Zr2Ti2MoC4 (Cm) | r2SCAN | ΔE$_f$: -0.79 eV atom⁻¹
Ga$_2$CaSr$_2$P$_4$ (#1) | r2SCAN+D3(BJ) (remark: doubtful: it includes the strain energy of another functional's geometry) | ΔE$_f$: -1.06 eV atom⁻¹
MoTiN (#109) | LDA (remark: doubtful: it includes the strain energy of another functional's geometry) | ΔE$_f$: -1.11 eV atom⁻¹
ZrYAs (#139) | PET-OMAD-S (machine-learned potential) | ΔE$_f$: -1.09 eV atom⁻¹
CoCr$_2$C (#62) | MACE-MPA-0 (machine-learned potential) | ΔE$_f$: -0.08 eV atom⁻¹
BaSrAgCuO4 (Pmmm) | LDA | ΔE$_f$: -2.02 eV atom⁻¹
ordered GaP$_{0.125}$As$_{0.75}$Sb$_{0.125}$ (#8) | r2SCAN+SOC (remark: doubtful: it includes the strain energy of another functional's geometry) | ΔE$_f$: -0.42 eV atom⁻¹
Cu$_2$SiTe$_3$ (#9) | PET-OMAD-S (machine-learned potential) | ΔE$_f$: -0.02 eV atom⁻¹
ordered SrPtAl$_{0.5}$Ga$_{1.5}$Si (#5) | PET-OMat-S (machine-learned potential) | ΔE$_f$: -0.70 eV atom⁻¹
ScZr4In (Cmmm) | HSE06 (remark: doubtful: it includes the strain energy of another functional's geometry) | ΔE$_f$: -0.18 eV atom⁻¹
ilmenite-type TiSnO$_3$ (#148), freestanding sheet, 1-layer slab | HSE06 (remark: doubtful: it includes the strain energy of another functional's geometry) | ΔE$_f$: -2.47 eV atom⁻¹
La3TiAlS7 (P63) | LDA (remark: doubtful: it includes the strain energy of another functional's geometry) | ΔE$_f$: -1.99 eV atom⁻¹
In2AsBi (I-42d) | PBEsol | ΔE$_f$: -0.05 eV atom⁻¹
WNb$_2$Si$_6$ (#21) | mBEEF | ΔE$_f$: -0.37 eV atom⁻¹
V$_9$Te$_7$Se (#1) | LDA (remark: doubtful: it includes the strain energy of another functional's geometry) | ΔE$_f$: -0.35 eV atom⁻¹
WNb$_2$TaO$_8$ (#44) | optB88-vdW (remark: doubtful: it includes the strain energy of another functional's geometry) | ΔE$_f$: -2.46 eV atom⁻¹